Simulation summary

Crystal; Symmetry; System; Method; Remark; Result
A-lanthanum oxide; -; cobalt incorporated on the lanthanum sublattice (Co_La), charge 0, spin 2, about Cs symmetry, nucleus: O with 1 Co at 1.95 Å and 3 La at 2.48 to 2.53 Å, 1.95 Å from the atom with the most spin; r2SCAN on HSE06 geometries; in a test radical the isotropic part was over 25% off the all-electron value; "isotropic hyperfine interaction with the oxygen-17 nucleus -12.9 MHz; ¹⁷O anisotropic HFCC A_aniso (A∥ = A_iso + 2A_aniso) 3.30 MHz"
HfSiO4; I41/amd; P on Si's site next to Ti on Hf's site, charge -3, C1 symmetry, atom: the defect's P, with 3 O and 1 Si as neighbours; r2SCAN meta-GGA; -; "maximum eigenvalue of the atom's 3×3 on-site Hessian block (all other atoms frozen) 49.1 eV/Å²; middle eigenvalue of the on-site force-constant matrix with all other atoms held fixed 47.6 eV/Å²; minimum principal value of the onsite force-constant tensor Φii (all other atoms clamped) 35.1 eV/Å²"
gas-phase reaction MoH2Cp2 + SiCl(OSiH3)3 → MoH2CpCl + Si(OSiH3)3(cyclo[CHCHCHCHCH]); -; "second reactant: a molecular model of a chloride; surface modeled: silica"; transition-state theory with Eckart tunneling on PBE0-D3(BJ)//ωB97X-D3(BJ); not checked against measurements; "log10(k∞/cm³ molecule⁻¹ s⁻¹) at 100 °C -43.4; log10(k∞/cm³ molecule⁻¹ s⁻¹) at 200 °C -37.9; log10(k∞/cm³ molecule⁻¹ s⁻¹) at 300 °C -34.2; log10(k∞/cm³ molecule⁻¹ s⁻¹) at 400 °C -31.6"
β-Ga2O3 (C2/m) with I on 5.56% of the O sites (3.2×10²¹ cm⁻³); -; periodic array of neutral dopants, site beside 3 Ga (1 of them tetrahedral), at the undoped r2SCAN lattice, no spin-orbit coupling; TASK on r2SCAN geometries; not checked against measurements; Fermi energy measured from the bottom of the conduction band 1.581 eV